hexagonal Au1 C2 S1 Ti4 (P-6m2, no. 187) was studied in LDA, where its average volume per atom equals 12.6 Å^3/atom. wolframite nickel tungstate (+2% biaxial strain in the (001) plane, other dimensions held) was studied in PBEsol0 (remark: not the ground state), where its net magnetic moment μ equals 0.33 μB per atom. Within r²SCAN, hexagonal As1 Na3 Sb2 Sr3 (P-62m, no. 189) is found to have an average volume per atom of 30.4 Å^3/atom. Within GGA-PBEsol, monoclinic gadolinium rubidium sodium sulfide (Gd3RbNa2S6) (C2/m, no. 12) is found to have a lowest zone-center optical phonon frequency (negative if imaginary) of 73.72 1/cm.